gaseous MoCp2F2, name: bis(cyclopentadienyl)difluoromolybdenum / B2GP-PLYP-D3(BJ)//ωB97X-D3(BJ) (remark: not checked against measurements) / IE_v 6.60 eV / adiabatic ionisation potential (AIP) 6.29 eV / adiabatic electron affinity (rearranged anion) 0.79 eV / anion vertical detachment energy (after anion rearrangement) 2.50 eV
gaseous CMe4, name: neopentane / PBE0-D3(BJ)//ωB97X-D3(BJ) / IE_v 10.88 eV / adiabatic ionisation potential (AIP) 9.80 eV
gaseous EtCOMe, name: 2-butanone / B2GP-PLYP-D3(BJ)//ωB97X-D3(BJ) / IE_v 9.64 eV / adiabatic ionisation potential (AIP) 9.47 eV
gaseous SnHCl2, name: dichlorohydridotin / r²SCAN-D4//ωB97X-D3(BJ) (remark: not checked against measurements) / IE_v 9.18 eV / adiabatic ionisation potential (AIP) 8.33 eV / electron affinity at the fixed neutral geometry 2.40 eV / adiabatic electron affinity 3.14 eV / anion vertical detachment energy 3.50 eV
gaseous Mo(O)H2, name: dihydridooxomolybdenum / CCSD(T)//ωB97X-D3(BJ) (remark: not checked against measurements) / IE_v 9.46 eV / adiabatic ionisation potential (AIP) 8.23 eV / electron affinity at the fixed neutral geometry 1.31 eV
gaseous BCl(OH2), name: aquachloroboron / B2GP-PLYP-D3(BJ)//ωB97X-D3(BJ) (remark: not checked against measurements) / IE_v 10.33 eV / adiabatic ionisation potential (AIP) 7.22 eV / electron affinity at the fixed neutral geometry 0.13 eV
gaseous In(NMe2)3, name: tris(dimethylamido)indium / r²SCAN-D4//ωB97X-D3(BJ) (remark: not checked against measurements) / IE_v 6.76 eV / adiabatic ionisation potential (AIP) 6.73 eV / adiabatic electron affinity 1.11 eV / anion vertical detachment energy 1.44 eV
gaseous BMeCl, name: chloro(methyl)boron / r²SCAN-D4//ωB97X-D3(BJ) (remark: not checked against measurements) / IE_v 8.15 eV / electron affinity at the fixed neutral geometry 0.00 eV / adiabatic electron affinity 0.37 eV / anion vertical detachment energy 0.89 eV
gaseous SnF(OH)3, name: fluorotrihydroxotin / B2GP-PLYP-D3(BJ)//ωB97X-D3(BJ) (remark: not checked against measurements) / IE_v 12.25 eV / adiabatic ionisation potential (AIP) 11.15 eV / electron affinity at the fixed neutral geometry 0.52 eV / adiabatic electron affinity 1.36 eV / anion vertical detachment energy 3.07 eV
gaseous SiH3Et, name: ethylsilane / r²SCAN-D4//ωB97X-D3(BJ) (remark: not checked against measurements) / IE_v 10.54 eV / adiabatic ionisation potential (AIP) 9.51 eV
gaseous NI3, name: nitrogen triiodide / r²SCAN-D4//ωB97X-D3(BJ) (remark: this method's mean absolute error is over its lab check's limit) / IE_v 8.48 eV
gaseous SnMe(NMe2)2, name: bis(dimethylamido)(methyl)tin / B2GP-PLYP-D3(BJ)//ωB97X-D3(BJ) (remark: not checked against measurements) / IE_v 6.74 eV / adiabatic ionisation potential (AIP) 5.98 eV / electron affinity at the fixed neutral geometry 1.25 eV / adiabatic electron affinity 1.94 eV / anion vertical detachment energy 2.56 eV
gaseous SeO2Cl2, name: dichlorodioxoselenium / CCSD(T)//ωB97X-D3(BJ) (remark: not checked against measurements) / IE_v 12.13 eV / adiabatic ionisation potential (AIP) 11.57 eV / electron affinity at the fixed neutral geometry 1.85 eV / anion vertical detachment energy 4.57 eV
gaseous SnMe(CF3), name: methyl(trifluoromethyl)tin / PBE0-D3(BJ)//ωB97X-D3(BJ) (remark: not checked against measurements) / IE_v 8.85 eV / adiabatic ionisation potential (AIP) 8.39 eV / electron affinity at the fixed neutral geometry 1.37 eV / adiabatic electron affinity 1.49 eV / anion vertical detachment energy 1.56 eV
gaseous ZrF4(NHMe2), name: (dimethylamine)tetrafluorozirconium / PBE0-D3(BJ)//ωB97X-D3(BJ) (remark: not checked against measurements) / IE_v 10.96 eV / ionization energy (adiabatic, cation in loosely held pieces) 8.68 eV
gaseous AsI, name: arsenic monoiodide / CCSD(T)//ωB97X-D3(BJ) (remark: not checked against measurements) / IE_v 8.37 eV / adiabatic ionisation potential (AIP) 8.38 eV / adiabatic electron affinity 1.50 eV
gaseous CBr2I, name: dibromoiodomethyl radical / PBE0-D3(BJ)//ωB97X-D3(BJ) (remark: not checked against measurements) / IE_v 7.88 eV / electron affinity at the fixed neutral geometry 1.04 eV / adiabatic electron affinity 2.22 eV / anion vertical detachment energy 3.11 eV
gaseous SeMe(NHMe), name: methyl(methylamido)selenium / PBE0-D3(BJ)//ωB97X-D3(BJ) (remark: not checked against measurements) / IE_v 8.38 eV / adiabatic ionisation potential (AIP) 7.40 eV
gaseous Ru(dmae)2, name: bis(2-dimethylaminoethoxo)ruthenium / ωB97M-V//ωB97X-D3(BJ) (remark: not checked against measurements; a ground state's spin is unsure) / IE_v 6.15 eV / adiabatic ionisation potential (AIP) 5.91 eV / adiabatic electron affinity 0.21 eV
gaseous ZnCl2(OH2), name: aquadichlorozinc / r²SCAN-D4//ωB97X-D3(BJ) (remark: not checked against measurements) / IE_v 10.33 eV / adiabatic ionisation potential (AIP) 10.18 eV / electron affinity at the fixed neutral geometry 0.26 eV / electron affinity (adiabatic, anion in loosely held pieces) 1.10 eV / vertical detachment energy of the anion (weakly bound fragments) 2.98 eV
gaseous Rh(MeCp)(CO)2, name: dicarbonyl(methylcyclopentadienyl)rhodium / ωB97M-V//ωB97X-D3(BJ) (remark: not checked against measurements) / IE_v 7.49 eV / adiabatic ionisation potential (AIP) 7.10 eV / adiabatic electron affinity 0.43 eV / anion vertical detachment energy 1.24 eV
gaseous SiCl2(NMe3), name: dichloro(trimethylamine)silicon / CCSD(T)//ωB97X-D3(BJ) (remark: not checked against measurements) / IE_v 8.17 eV / adiabatic ionisation potential (AIP) 7.33 eV / electron affinity (adiabatic, anion in loosely held pieces) 0.17 eV / vertical detachment energy of the anion (weakly bound fragments) 3.03 eV
gaseous RhO2, name: rhodium dioxide / PBE0-D3(BJ)//ωB97X-D3(BJ) (remark: not checked against measurements; the double hybrid and the other functionals disagree) / IE_v 9.96 eV / adiabatic ionisation potential (AIP) 9.95 eV / anion vertical detachment energy 2.64 eV
gaseous ZnCpMe, name: (cyclopentadienyl)(methyl)zinc / ωB97M-V//ωB97X-D3(BJ) (remark: not checked against measurements) / IE_v 8.61 eV / adiabatic IE with rearrangement upon ionization 8.16 eV
gaseous SeO2F, name: fluorodioxoselenium / PBE0-D3(BJ)//ωB97X-D3(BJ) (remark: not checked against measurements) / IE_v 11.92 eV / adiabatic IE with rearrangement upon ionization 10.84 eV / electron affinity at the fixed neutral geometry 3.82 eV / anion vertical detachment energy 4.46 eV
gaseous GeH2MeCl, name: chloro(methyl)germane / CCSD(T)//ωB97X-D3(BJ) (remark: not checked against measurements) / IE_v 10.96 eV / adiabatic ionisation potential (AIP) 10.30 eV
gaseous ZnEtI, name: ethyliodozinc / r²SCAN-D4//ωB97X-D3(BJ) (remark: this method's mean absolute error is over its lab check's limit) / IE_v 9.12 eV
gaseous RhF4, name: rhodium tetrafluoride / r²SCAN-D4//ωB97X-D3(BJ) (remark: not checked against measurements) / IE_v 12.28 eV / electron affinity at the fixed neutral geometry 4.00 eV / adiabatic electron affinity 4.37 eV / anion vertical detachment energy 4.56 eV
gaseous GaMePh, name: methyl(phenyl)gallium / r²SCAN-D4//ωB97X-D3(BJ) (remark: not checked against measurements) / IE_v 6.99 eV / adiabatic ionisation potential (AIP) 5.88 eV / electron affinity at the fixed neutral geometry 0.70 eV / adiabatic electron affinity 1.17 eV / anion vertical detachment energy 1.52 eV
gaseous AlMe(NH2), name: amido(methyl)aluminium / PBE0-D3(BJ)//ωB97X-D3(BJ) (remark: not checked against measurements) / IE_v 7.37 eV / adiabatic ionisation potential (AIP) 6.46 eV / electron affinity at the fixed neutral geometry 0.54 eV / adiabatic electron affinity 0.83 eV / anion vertical detachment energy 1.06 eV
gaseous Htriaz, name: 1,3-diisopropyltriazene / ωB97M-V//ωB97X-D3(BJ) / IE_v 8.57 eV
gaseous PHEt, name: ethylhydridophosphorus / r²SCAN-D4//ωB97X-D3(BJ) (remark: not checked against measurements) / IE_v 8.91 eV / adiabatic IE with rearrangement upon ionization 7.99 eV / electron affinity at the fixed neutral geometry 0.73 eV / adiabatic electron affinity 0.87 eV / anion vertical detachment energy 0.87 eV